| crystal | symmetry | theory | V/N [Å^3/atom] |
|---|---|---|---|
| monoclinic Pr8CoV3O16(AsO4)4 | No. 8 | r2SCAN | 15 |
| rhombohedral SrZrN2 | No. 166 | r²SCANh | 14 |
| orthorhombic Ba2C3 | No. 58 | r2SCAN | 23 |
| half-Heusler HfRhSb | - | r2SCAN | 20 |
| monoclinic La2Cm4O11 | No. 14 | r2SCAN | 15 |
| orthorhombic Rb31Ga(BF4)2Br24Cl6 | No. 35 | r²SCAN+rVV10 | 35 |
| hexagonal Zr5ZnGe3 | No. 193 | r2SCAN | 19 |
| monoclinic CaMgW2O8 | No. 12 | HSE06 | 15 |